DFT results

The reaction Ge-Ge + NH3 → Ge-NH2 + H-Ge of one molecule with one Ge-Ge bond in vitreous GeSe (reactant complex, at a typical 2.64 Å Ge–Ge bond, attacked Ge bonded to 2 Se and 1 Ge, leaving Ge to 2 Se and 2 Ge at 109°, 111° and 131° to the bond) was studied in r2SCAN+rVV10 (remark: a learned potential made the glass), where its attacked germanium to leaving germanium distance equals 2.56 angstrom, its distance of the molecule's nitrogen atom from the attacked germanium atom equals 2.05 angstrom, its interatomic distance between the reacting molecule's N and the migrating H equals 1.02 angstrom and its d(Ge_leaving–H_transferred) equals 3.23 angstrom.